Computed values

Compound & Symmetry & System & Theory & Remark & Result \\
\hline
Ni$_3$Si & Pm$\bar{3}$m, No. 221 & N$_\text{i}$ defect & DFT-PBEsol & not checked against measurements & E$_f$ − E$_f$,min for N sites, Ni-rich limit bounded by zero native defect formation energy 0.00 eV; E$_f$ − E$_f$,min for N sites, Si-rich limit bounded by zero native defect formation energy 0.00 eV; relative formation energy of N (most stable site = 0) at chemical potentials midway between the two limits 0.00 eV \\
amorphous multicomponent oxide with In, Ga and Zn cations in a mole ratio of 4:2:3 & - & In atom (bonded to 5 O; 3.80 Å from the defect) at interstitial H (charge -1; as a hydroxyl; nearest metals Zn at 2.4 Å, Zn at 2.4 Å, Ga at 2.5 Å, Zn at 2.6 Å and Ga at 2.8 Å) & LAK on r²SCAN geometries & such values missed their lab check, which had only other elements; a learned potential made the glass; it may ionize in a larger cell; metals trap two of the electrons, and in HSE06 such forms are almost never as stable as charge +1 & ¹¹⁵In NQCC (C_Q) 85 MHz \\